Simulation summary

Hg2Zn2S2TeSe [Cm] / r2SCAN / mixing energy relative to HgZnSSe and HgZnSTe in the Cm structure: 5.778 meV atom⁻¹